Simulation summary

* La3GaSe6 [Cmc21]: DFT-r2SCAN high-frequency dielectric constant ε_∞ (r2SCAN) 6.63
* Cu2Ga2Te3Se [C2]: DFT-r2SCAN magnetization M 0.00 μB per atom
* Al2Sn4O10(O2) [P-1]: r2SCAN+rVV10 shear modulus of elasticity 33 GPa, Young's modulus 86 GPa
* chalcopyrite magnesium germanium arsenide(110) surface: DFT-r2SCAN E_surf 0.67 J m⁻²